Computed values

transition-state theory on optB88-vdW//r2SCAN+rVV10 gives the reaction MoCl5 → MoCl4* + Cl* at a full inhibitor layer of bis(dimethylamino)dimethylsilane (bound by SiMe2(NMe2)2 + 2 H* → SiC4H13N* + C2H7N; 2.0 per nm²), less one molecule per cell, on amorphous WO₃, OH coverage 4.1 nm⁻² (native WOx model) (1.46 nm² supercell, gas pressure 10 Pa) (remark: not checked against measurements; an unconfirmed saddle; one patch of a glass that a learned potential made; the product can fall back, so it assumes a further step that takes 1 s; with estimated vibrations) a log10 of the net rate per site in s⁻¹, ignoring competing reactions (250 °C) of -5.0, a log10 of the net rate per site in s⁻¹, ignoring competing reactions (400 °C) of -4.1 and a log10 of the net rate per site in s⁻¹, ignoring competing reactions (550 °C) of -5.5.